First-principles data

With PBE, we obtain for orthorhombic Ge2SiN4 (Imma) (remark: doubtful) a hole mass (harmonic mean over directions) of 0.891 m_e.